r2SCAN (Freysoldt) predicts that threefold-coordinated F in 2 nm HfO$_{2}$ on 1.6 nm SiO$_{2}$ with a −0.2 V dipole has an E$_{binding}$ of 0.000 eV, a log₁₀ ΔV$_{GS}$(th) (mV) of -0.616, a log₁₀ J$_{G}$ (A cm⁻²) of -3.78 and a log10 of the random telegraph noise in µV of 1.85.